Simulation summary

| Compound | Space group | Method | Remark | Formation energy per atom [eV/atom] |
|---|---|---|---|---|
| cesium nickel fluoride CsNiF3 | Pm-3m | HSE06 hybrid DFT | not the ground state | -2.57 |
| ordered Mg0.8Zn0.2Se | R-3m | WC | - | -1.09 |
| magnesium lanthanum bismuth oxide Mg2LaBiO6 | R3 | HSE06 hybrid DFT | - | -2.32 |
| BaLa2Cu | R-3m | r2SCAN meta-GGA | - | 0.13 |